{"compound": "Pd2Al3", "space_group": "P-3m1, #164", "system": "V_Al, crystallographic orbit of multiplicity 1, site-symmetry group -3m.", "method": "r2SCAN + dilute-defect thermodynamics with r2SCAN vibrations", "remark": "this method missed its lab check on diffusion in compounds", "log10 ceq (per lattice site) at 400 °C, stoichiometric composition": -14.7, "base-10 logarithm of the equilibrium number of defects per lattice site at 400 °C in off-stoichiometric material with 0.2 at.% excess aluminum": -15.4, "base-10 logarithm of the equilibrium number of defects per lattice site at 400 °C in off-stoichiometric material with 0.2 at.% excess palladium": -13.8}
{"compound": "N on S's site in free-standing monolayer SnS (puckered)", "method": "rev-vdW-DF2", "remark": "not checked against measurements", "ΔHf of the neutral defect from N2 gas and α-S [eV]": 2.60}
{"compound": "IGZO", "space_group": "P2/m, #10", "system": "Mg_Zn–F_i complex, Ga and Zn ordered in rows, charge 0, spin 1/2, about C1 symmetry, nucleus: O with 1 Ga at 1.81 Å, 1 Zn at 2.08 Å and 1 Mg at 2.18 Å, with the most spin", "method": "HSE06", "remark": "a lower, rearranged state exists", "isotropic ¹⁷O hyperfine constant A_iso [MHz]": -44.8, "¹⁷O dipolar hyperfine coupling T (A∥ = a_iso + 2T) [MHz]": -101, "¹⁷O quadrupolar coupling constant CQ [MHz]": -9.87, "η": 0.55, "spin density integrated over the atom's Voronoi cell [electrons]": 0.631, "l = 0 projected spin population in the atom's PAW sphere [electrons]": 0.010}
{"compound": "Ga2O3 with an amorphous structure", "system": "Ga atom (bonded to 4 O; 3.52 Å from the defect) at an O vacancy holding one H (charge -1; as H on metal; the missing O was bonded to 3 Ga; nearest metals Ga at 1.3 Å, Ga at 1.6 Å, Ga at 2.6 Å, Ga at 3.5 Å and Ga at 3.5 Å)", "method": "r2SCAN", "remark": "such values missed their lab check; a learned potential made the glass; metals trap two of the electrons, and in HSE06 such forms are almost never as stable as charge +1", "⁷¹Ga C_Q [MHz]": -21.1, "quadrupole asymmetry parameter η": 0.57}
{"compound": "aqueous Si–N bond cleavage in Si(NH2)F2-NH2 (Si3N4 cluster model) by H2O with the assistance of H3PO4", "system": "extra explicit waters: 3, etchant: 1 M, mechanism: associative", "method": "LC-ωPBE-D3(BJ)/SMD//B3LYP-D4", "remark": "this method missed its lab check; the change with temperature is unreliable; ωB97M-V's Si-N barriers are far below those from measured etch rates", "log10 of the Eyring rate constant per bond (s⁻¹) at 80 °C and 1 M etchant": 2.5, "log10 of the Eyring rate constant per bond (s⁻¹) at 160 °C and 1 M etchant": 4.7}
{"compound": "SrCd2Ge2", "space_group": "I4/mmm", "system": "r2SCAN structure", "method": "r2SCAN + SOC + Boltzmann transport with a constant relaxation time", "remark": "the same calculation in r2SCAN missed its lab check on Hall coefficients for a constant mean free path; the mean Hall coefficient's sign depends on the scattering that is assumed", "ordinary RH (B ∥ a, B → 0, 295 K) [×10⁻¹⁰ m³/C]": 8.86, "low-field ordinary RH (295 K, H ∥ c) [×10⁻¹⁰ m³/C]": 3.77, "direction-averaged ordinary low-field Hall coefficient RH at 295 K (negative for electrons) [×10⁻¹⁰ m³/C]": 7.17}
{"compound": "bare Ru(0001)", "system": "reaction tBuCOOH → O2CtBu* + H* (by O-H scission; tBuCOOH = pivalic acid), 1.01 nm² cell, gas at 10 Pa", "method": "transition-state theory on r2SCAN+rVV10", "remark": "this method missed its lab check on sticking probabilities; assumes that the H is carried off", "log10 of the net turnover frequency in s⁻¹ at 150 °C, neglecting competing reactions": 4.4, "log10 of the net turnover frequency in s⁻¹ at 250 °C, neglecting competing reactions": 4.4, "log10 of the net turnover frequency in s⁻¹ at 350 °C, neglecting competing reactions": 4.3, "log10 of the net turnover frequency in s⁻¹ at 450 °C, neglecting competing reactions": 4.3}
{"compound": "HfO2", "space_group": "Pca21", "system": "Lu on Hf's site, net spin 2 μB at charge +1 and 1 μB at charge 0", "method": "HISS", "remark": "the same atoms are lower as another defect; the carrier changes its orbital on the way; from an extrapolated curve; such barriers missed their lab check, and real ones can be far lower", "classical hole capture barrier at charge 0 from the configuration coordinate diagram [eV]": 0.04}
{"compound": "an isolated pair of neutral Ba and Ta atoms", "system": "lowest electronic state found, classical scattering by the repulsive part of the potential, by centre-of-mass energy", "method": "scalar-relativistic LDA", "remark": "not checked against measurements", "diffusion cross-section Q⁽¹⁾ at E = 100 eV [Å²]": 5.72, "diffusion cross-section Q⁽¹⁾ at E = 300 eV [Å²]": 3.72, "diffusion cross-section Q⁽¹⁾ at E = 1000 eV [Å²]": 2.14, "diffusion cross-section Q⁽¹⁾ at E = 3000 eV [Å²]": 1.21}
{"compound": "(Zn, Zr)-codoped w-AlN with Zn on 8.33% and Zr on 8.33% of cation sites", "system": "(0001) thin film under +3% biaxial strain, one quasirandom Al40Zn4Zr4N48 supercell", "method": "r2SCAN+rVV10", "mean qB(Al) [e]": 2.49, "mean qB(Zn) [e]": 1.09, "mean qB(Zr) [e]": 2.31, "mean qB(N) [e]": -2.36}
{"compound": "hydroxylated monoclinic ZrO2(-111), with 4.5 bridging OH per nm²", "system": "band of the O-H stretch of OH bonded to two Zr (one mode per cell) at the reacting site before the step O-H* + SiMe3(NMe2) → O-SiMe3* + HNMe2, 1.3 nm² cell", "method": "r2SCAN+rVV10", "remark": "not checked against measurements", "IR band intensity per simulation cell (electric field along the surface normal) [km/mol]": 9.3}
{"compound": "RuAl", "space_group": "Pm-3m", "system": "step along [011] on the Al-ended (100) surface, unreconstructed, one layer high, from the vicinal (3 -1 1) surface with terraces 6.3 Å wide, third lowest-energy edge termination in PBEsol at midway chemical potentials, whose least coordinated atom is Al with 7 neighbours, with 1 fewer Al atom per period than the crystal and its terraces would have, for the Al atom with 7 neighbours within 3.09 Å", "method": "PBEsol", "outward displacement from the bulk position normal to the vicinal surface [Å]": -0.16, "mean bond-length relaxation (d − d_bulk)/d_bulk [%]": -2.8}